Simulation summary

Calculations on the reaction 1/2 Br2(g) → Br(surface) on Br-adsorbed ZrN(100) (θ = 1.2 Br/nm², initially adsorbate-free surface) (0.84 nm² cell) with r²SCAN+rVV10 (remark: not checked against measurements) yield a mean reaction energy (from zero up to this coverage) of -3.23 eV. Calculations on the reaction HBr(g) → HBr(surface, split or whole) on initially pristine α-Al$_{2}$O$_{3}$(1$\bar{1}$02) with HBr adsorbed at 8.2 nm⁻² (1.22 nm² cell) with r²SCAN+rVV10 (remark: not checked against measurements; a rebuilt layer, which a real surface needn't reach) yield a mean reaction energy (from zero up to this coverage) of -1.44 eV and a mean reaction energy (from 6.6 per nm² up to this coverage) of -0.28 eV. With RPBE//r²SCAN+rVV10, we obtain for the reaction HCl(g) → Cl(surface) + 1/2 H2(g) on clean Ir(100) surface after uptake of 10.2 Cl atoms/nm² (1.18 nm² cell) (remark: r2SCAN+rVV10 missed its lab check) a mean reaction energy (from zero up to this coverage) of -0.23 eV. Calculations on the reaction H2S(g) → S(surface) + H2(g) on initially bare Si(100), with buckled dimers (p(2×2)), after adsorbing 3.4 S per nm² (1.18 nm² cell) with RPBE//r²SCAN+rVV10 (remark: r2SCAN+rVV10 missed its lab check on metals; a rebuilt layer, which a real surface needn't reach) yield a mean reaction energy (from zero up to this coverage) of -1.20 eV. Calculations on the reaction I(g) → I(surface) on initially bare Ge(100), with buckled dimers (p(2×2)), after adsorbing 9.4 I per nm² (1.28 nm² cell) with r²SCAN+rVV10 (remark: this method missed its lab check on metals; a rebuilt layer, which a real surface needn't reach) yield a mean reaction energy (from zero up to this coverage) of -2.20 eV. With rev-vdW-DF2//r²SCAN+rVV10, we obtain for the reaction HI(g) → I(surface) + 1/2 H2(g) on I-adsorbed InP(110) (θ = 8.2 I/nm², initially adsorbate-free surface) (1.47 nm² cell) (remark: r2SCAN+rVV10 missed its lab check on metals; a rebuilt layer, which a real surface needn't reach) a mean reaction energy (from zero up to this coverage) of -1.09 eV. With HSE06//r²SCAN+rVV10, we obtain for the reaction OH(surface) + 1/2 F2(g) → F(surface) + 1/2 O2(g) + 1/2 H2(g) on hydroxylated tetragonal SrTiO$_{3}$(001) surface with SrO termination in reconstructed form, carrying OH that bridge two Sr and lattice OH, after 1.7 OH per nm² were exchanged for F (1.21 nm² cell) (remark: not checked against measurements) a mean reaction energy (from zero up to this coverage) of -1.10 eV. With RPBE//r²SCAN+rVV10, we obtain for the reaction H(surface) + 1/2 Br2(g) → Br(surface) + 1/2 H2(g) on 4H-SiC(000$\bar{1}$) with a full H monolayer on the surface C atoms, after 12.2 nm⁻² of the H have been replaced by Br (0.98 nm² cell) (remark: r2SCAN+rVV10 missed its lab check on metals; a rebuilt layer, which a real surface needn't reach; on the hexagonally stacked one of this polytype's two terraces) a mean reaction energy (from zero up to this coverage) of 1.37 eV.